Computed values

| Crystal | Symmetry | System | Functional | Perpendicular strain ε<sub>⊥</sub> along the (0001) normal [%] |
|---|---|---|---|---|
| trigonal TiMo<sub>3</sub>N<sub>4</sub> | P-3m1, #164 | -2% biaxial strain in the (0001) plane | LDA | 1.045 |